Task: estimate the HSE06-D3(BJ)//r²SCAN+rVV10 result for the etch step (*O)2SiF2 + Cl2(g) → (*O)SiClF2 + *OCl (Cl2 breaking the Si-O back bond) on α-quartz SiO₂(0001) with a silanol number of 9.7 OH/nm² (all geminal) (1.44 nm² surface cell) (remark: r2SCAN+rVV10 missed its lab check on barriers; a ligand bridges two atoms, which the equation doesn't show; a lower path may exist).
Answer: backward activation energy Ea,b 0.56 eV